DFT results

ordered Hf₀.₇₅Ti₀.₂₅S₁.₇₅Se₀.₂₅ (Cm); optB88-vdW; computed widest band gap in the vicinity of the Fermi level: 0.509 eV; computed HOMO-LUMO gap: 0.509 eV
GaZn₂Rh(010) (P2₁/m), 8.3 Å thick; DFT (PBEsol); E_surf: 1.33 J m⁻²
ordered Ba₀.₇₅Sr₀.₂₅(001) (Cmcm), 13.7 Å thick; r2SCAN+SOC (remark: doubtful: it includes the strain energy of another functional's geometry); E_surf: 0.35 J m⁻²
ZrNi6Al (P4/mmm), neutral Ni vacancy (next to 4 Al and 8 Ni), 32-atom cell, from the pure elements; r2SCAN meta-GGA; E_form: 1.75 eV
hexagonal dilithium peroxide (P6₃/mmc), bromine replacing lithium (site 2 of 2), on 1 of 16 sublattice sites; DFT (PBEsol); substitution energy E_sub: 5.37 eV
gallium(II) selenide, nanosheet; mBEEF; EA: 3.90 eV
AlMgCa(101̄0) (P6̄2m), 13.5 Å thick; HSE06 hybrid DFT; computed bandgap energy: 0.00 eV
ordered Hf₂.₅Zr₀.₅Co₂ (P4/mmm), manganese replacing cobalt (14-fold site), on 1 of 16 sublattice sites; r2SCAN meta-GGA (remark: doubtful); net spin magnetic moment per cell: 13.7 μB